Simulation summary

Task: estimate the LAK result for monoclinic ordered Cs0.5Rb0.5Ag3S2 (C2/m) (remark: doubtful: it includes the strain energy of another functional's geometry).
Answer: heat of formation -0.61 eV/atom

Q: What does OFR2 give for a V_C^{×} center (site 3 of 3) in orthorhombic tantalum titanium carbide Ta5Ti3C8 (C222) (32-atom cell, μi = μi(pure element)) (remark: doubtful: it includes the strain energy of another functional's geometry)?
A: The formation energy E_f is 0.97 eV.

Q: What does WC give for Cu substituting for Mn (site 2 of 4) in Nb3WMn8 (P3m1) (1 in 24)?
A: The D(E) averaged from about 0.4 eV below to about 0.4 eV above EF is 1.335 states/eV per atom.

Task: estimate the DFT-r2SCAN result for Ca3PCl3 perovskite.
Answer: aggregate compressional wave velocity VP 6.001 km s⁻¹, transverse wave speed cT in a polycrystalline solid 3.588 km s⁻¹ and θD^el 397.7 K